According to r²SCAN, Sc3MnCo2 [P4/mmm] has a magnetisation of 0.12 T and a spin polarisation at Fermi level of 42 %.